First-principles data

F_O in bromellite (BeO) was studied in DD-RSH-CAM, where its minimum F–Be interatomic distance in charge state +1 equals 1.81 Å, its F displacement from the ideal lattice site, charge state +1 equals 0.01 Å, its minimum F–Be interatomic distance in charge state -1 equals 1.47 Å and its F displacement from the ideal lattice site, charge state -1 equals 0.82 Å. Within r²SCAN-D4//PBE0-D3(BJ), the gas-phase reaction Cu(acac)(PF3) → Cu(acac) + PF3 (acac: acetylacetonato) (remark: this method missed its lab check) is found to have a bond dissociation enthalpy at 298 K of 174.9 kJ/mol. The reaction HfCp2Me2 → Hf(C5H5)2Me* + Me* (with further changes of bonds; HfCp2Me2 = bis(cyclopentadienyl)dimethylhafnium) on bare TiSi2(001) in the C54 phase (cell footprint 1.57 nm²) was studied in r²SCAN+rVV10 (remark: this method missed its lab check on barriers; a lower path may exist; a lower, reacted state exists; the slab has a lower form), where its E_a from the adsorbed state equals 0.72 eV. Within harmonic transition-state theory on RPBE//rev-vdW-DF2, decomposition of adsorbed Al(C2H5)Cl to adsorbed AlCl and adsorbed C2H5 on Al/Sc-terminated Al3Sc(111) is found to have a log10 k_f(200 °C) in s⁻¹ of -1.0, a log10 k_f(300 °C) in s⁻¹ of 1.2, a log10 k_f(400 °C) in s⁻¹ of 2.8 and a log10 of the backward rate constant in site⁻¹ s⁻¹ at 300 °C and unit coverages of 5.2. Within RPBE//r²SCAN+rVV10, the reaction 1/2 S2(g) → S(surface) on molybdenum (100) surface, bare before adsorption, with 15.2 × 10¹⁴ S atoms/cm² adsorbed (simulation cell with a 0.79 nm² cross-section parallel to the surface) (remark: r2SCAN+rVV10 missed its lab check; a rebuilt layer, which a real surface needn't reach; r2SCAN+rVV10's magnetism here may be an artefact) is found to have an average ΔE of reaction over the coverage range from zero to the present coverage of -2.29 eV and a mean energy of reaction for raising the coverage from 10.1 per nm² to this value of -0.93 eV. Within r²SCAN (VASP), P on Sb's site at the antiphase boundary on (110) in GaSb (F-43m) (charge 0) (remark: not checked against measurements) is found to have a segregation energy at the site closest to the fault plane (negative = bound) of 0.150 eV and a segregation energy at the lowest-energy site near the fault (negative = bound) of -0.008 eV. Within ωB97X-D3(BJ), gaseous CCl2Br (name: bromodichloromethyl radical) is found to have a zero-point energy E_ZP of 0.188 eV. orthorhombic Mo2NiB2 (r2SCAN-optimized geometry with lattice parameters a < b < c) was studied in PBEsol + Boltzmann transport with a constant relaxation time (remark: the same calculation in r2SCAN missed its lab check on Hall coefficients for a constant mean free path), where its low-field Hall coefficient R_0 for H ∥ a at T = 295 K equals 4.89 ×10⁻¹⁰ m³/C, its ordinary Hall effect (OHE) coefficient in a weak b-axis magnetic field at 295 K (negative for electrons) equals -5.73 ×10⁻¹⁰ m³/C, its ordinary Hall coefficient R_0 in the low-field limit (T = 295 K, H ∥ c, negative for electrons) equals 1.92 ×10⁻¹⁰ m³/C and its directionally averaged low-field Hall coefficient R_0 at T = 295 K equals 0.362 ×10⁻¹⁰ m³/C. Within rev-vdW-DF2 on r²SCAN+rVV10 geometries, one Ir atom on freestanding single-layer h-BN with an isolated N monovacancy (remark: the same calculation in r2SCAN+rVV10 missed its lab check) is found to have an adsorption energy at the most stable site, relative to the isolated atom (positive = bound) of 8.92 eV, a relative energy of the permeation transition state (reference: isolated atom) of -4.87 eV, an energy at the most stable site relative to an adatom on the pristine sheet of -7.93 eV and a ΔE_TS for passing through the sheet (ref. adatom on pristine sheet) of -3.88 eV. Within HSE06, C interstitial inside the layer of free-standing monolayer 1T-PtSe2 (remark: the same atoms are lower as another defect; such sites, shapes and spins missed their lab check) is found to have a net magnetic moment from spin at q = -1 of 1 μB, a d_NN(C–Se), q = -1 of 1.89 Å and a net Bader charge of C in the -1 charge state of -0.53 e. Within HSE06 ΔSCF, a Si atom (bonded to 1 N at 1.82 Å and 3 Si at 2.35 to 2.43 Å; bonded to the added N; 5.0 Å into the Si from the interface) at N on Si's site with added H (charge 0; 3.5 Å into the Si from the interface) in a stack of (001)Si/SiO2 structure (remark: atoms' shifts narrowly missed their lab check; one small model of the interface; the frozen core made Si's shifts 12% too large in test molecules) is found to have a ΔE_B(Si 2p) referenced to the mean E_B inside the Si without the defect of 0.98 eV. AlMe2Cl on the (10-10) face of bare AlN (1.08 intact molecules per nm²) was studied in r²SCAN+rVV10 (remark: not checked against measurements; counts from the monomer, though the vapour can be largely dimers; at best metastable, as a reacted form is lower in r2SCAN+rVV10), where its adsorption energy (negative if bound) equals -3.48 eV. Within B2GP-PLYP-D3(BJ)//ωB97X-D3(BJ), the gas-phase dissociative ionization e⁻ + SiMe2(OEt) → SiMe(OEt) + CH3⁺ + 2 e⁻ (remark: not checked against measurements) is found to have a thermodynamic threshold energy at 0 K of 11.96 eV. decomposition of adsorbed AlH2(CH2CHCH2) to adsorbed AlH2 and adsorbed CH2CHCH2 on Al/Ni-terminated NiAl(110) was studied in harmonic transition-state theory on optB88-vdW//rev-vdW-DF2 (remark: the same calculation in rev-vdW-DF2 missed its lab check on barriers), where its log10 k_f(200 °C) in s⁻¹ equals 5.3, its log10 k_f(300 °C) in s⁻¹ equals 6.4, its log10 k_f(400 °C) in s⁻¹ equals 7.3, its log10 of the backward rate constant in site⁻¹ s⁻¹ at 300 °C and unit coverages equals 9.5 and its log10 of the reaction probability per gas-surface collision at 300 °C equals 0.0. Within PBE0-D3(BJ)//ωB97X-D3(BJ), dissociative electron attachment to gas-phase BClI yielding I⁻ and BCl (remark: not checked against measurements) is found to have a thermodynamic threshold energy at 0 K of -0.74 eV. Within harmonic transition-state theory on rev-vdW-DF2, the reaction Al(CH3CH(CH2)CH3)2Cl* → Al(CH3CH(CH2)CH3)2* + Cl* on Al-terminated Al3Ti(110) (remark: this method missed its lab check on barriers) is found to have a log10 k_f(200 °C) in s⁻¹ of 8.8, a log10 k_f(300 °C) in s⁻¹ of 9.5, a log10 k_f(400 °C) in s⁻¹ of 9.9, a log10 of the backward rate constant in site⁻¹ s⁻¹ at 300 °C and unit coverages of 9.5 and a log10 of the reaction probability per gas-surface collision at 300 °C of 0.0.